Q: What does r2SCAN+rVV10 give for monoclinic HfO2 (P21/c) alloyed with Ti at 6.25% of the metal sites (clamped to the polar phase's (111) plane at -3% biaxial strain, in its own lowest orientation, one quasi-random Hf30Ti2O64 cell) (remark: the monoclinic phase is strongly distorted)?
A: The volume per cation is 33.54 Å3 and the mean of the two in-plane normal stresses (positive in tension) is -6.8 GPa.

Task: estimate the r2SCAN+rVV10 result for In-doped zinc-blende Ga0.75Sc0.25N (12.5% of cations replaced) (stress-free, one quasi-random Ga30Sc12In6N48 cell).
Answer: volume per cation 25.02 Å3

Q: What does r2SCAN+rVV10 give for Sc:HfO2 in the antipolar Pbca phase, 12.5 cation% Sc, with compensating V_O on 3.12% of O sites (stress-free, one quasi-random Hf28Sc4O62 cell)?
A: The volume per cation is 32.96 Å3.

Task: estimate the r2SCAN+rVV10 result for polar orthorhombic (Pca21) Hf0.5Zr0.5O2 with Y on 6.25% of the cation sites and compensating vacancies on 1.56% of the O sites ((111) film at -3% biaxial strain, one quasi-random Hf15Zr15Y2O63 cell, uniform polarization reversal through the tetragonal structure).
Answer: volume per cation at the transition state 33.09 Å3 and theoretical band gap Eg (at the transition state) 4.10 eV